Calculated properties

Compound & Symmetry & Case & Theory & Remark & ⁶⁹Ga isotropic hyperfine coupling [MHz] & Anisotropic part (A∥ − a_iso)/2 of the ⁶⁹Ga hyperfine interaction [MHz] \\
\hline
InGaZnO4 & P2/m & Ga–O complex (Ga_Zn–O_i), Ga and Zn ordered in rows, charge 0, spin 1/2, about C1 symmetry, nucleus: Ga with 5 O at 1.81 to 2.18 Å, 1.81 Å from the atom with the most spin & r2SCAN on HSE06 geometries & this charge is never the stable one; the isotropic part lacks core polarization; in a test radical the isotropic part was over 25% off the all-electron value & -71.3 & -1.03 \\